[HSE06] hexagonal beryllium nitride (remark: without LO-TO splitting): highest optical phonon frequency at Γ = 1135 1/cm